DFT results

Task: estimate the optB88-vdW result for monoclinic CaMgN3Nb in C2 (remark: doubtful: the cell and its end members may not have kept one structure).
Answer: E_mix (ref. Ca2NbN3 and Mg2NbN3, both C2/c) 58.79 meV/atom